| Compound | Space group | Case | Method | Remark | Result |
|---|---|---|---|---|---|
| Co2ScAs | Fm-3m, cubic | - | r²SCAN | - | ρ 7.55 g/cc; signed distance to the hull of all other phases (positive above) 394 meV/atom; cohesion energy 4.47 eV atom⁻¹; electronic DOS g(E_F) 0.13 per eV per atom |
| AlOsRu6Ti6(3-1-21) | R-3, rhombohedral | - | r²SCAN | - | work function 3.99 eV |
| Fe2NiAsTe2 | P2_1/m, monoclinic | - | r²SCAN | - | B_0 17 GPa |
| Ti4Au2SiC2 | P63/mmc | (0001) surface | r²SCAN | - | work function 3.78 eV |
| RuZr5N3(110) | P4/mmm, tetragonal | - | r²SCAN | - | work function 3.21 eV |
| Al3La2SrO9 | P-3m1, trigonal | - | r²SCAN | - | average volume per atom 10.9 Å^3/atom |
| Au3LuO6 | C2/m, monoclinic | - | r²SCAN | - | ΔE_f -1.04 eV atom⁻¹ |
| HfGe | I41/amd | (001) surface | r²SCAN | - | work function 4.43 eV |
| Ga2Ti3N2 | P6_3/mmc, hexagonal | - | r²SCAN | - | ΔE_f -1.25 eV atom⁻¹ |
| Mo2Ta2O11(100) | C2/m, monoclinic | - | r2SCAN+rVV10 | - | ionisation potential from a semi-local functional 8.27 eV; semi-local DFT electron affinity (EA) 6.70 eV |
| W2MoSe6 | P63/mcm | neutral Se vacancy | r2SCAN+rVV10 | - | vacancy-induced Δμ_tot 0.00 μ_B |
| CoLuGeO5 | Pbam, orthorhombic | - | r²SCAN | - | average volume per atom 10.3 Å^3/atom |
| PtNi2Co3 | C2/m, monoclinic | - | r²SCAN | - | cohesion energy 4.92 eV atom⁻¹; electronic DOS g(E_F) 0.659 per eV per atom |
| Zn2Ru4Si3(001) | I4/mmm, tetragonal | - | r²SCAN | - | work function 3.56 eV |
| La2LuAlSi2O10 | P-1 | - | r2SCAN+U ΔSCF | in a strongly distorted host | Ce³⁺ Stokes shift 0.22 eV |
| Ga2TlKS4 | C2/c, monoclinic | - | r²SCAN | - | net magnetization 0.00 μ_B/atom |